amorphous In-Ga-Zn-O (In:Ga:Zn = 1:4:1), Ga atom (neighbours O at 1.92, 1.96, 1.98 and 2.01 Å; nearest metal Ga at 2.91 Å; 2.07 Å from the defect) with the most spin in its sphere at an O vacancy holding one H (charge 0; as H on metal; the missing O was bonded to 2 Ga; nearest metals Ga at 1.7 Å, Ga at 2.1 Å, Ga at 2.7 Å, Zn at 2.8 Å and Zn at 3.1 Å) by HSE06 on r²SCAN geometries (remark: not checked against measurements; a learned potential made the glass; it may ionize in a larger cell; this method's Ga and In couplings were 30 to 70% too small in two measured radicals; the isotropic part lacks core polarization; this form is never the stable one in HSE06) -> isotropic average Tr(A)/3 of the ⁶⁹Ga hyperfine tensor 1528 MHz, gallium-69 principal hyperfine value of least magnitude 1475 MHz, intermediate-magnitude principal value of the ⁶⁹Ga hyperfine tensor 1476 MHz, largest-magnitude ⁶⁹Ga A-tensor principal component 1633 MHz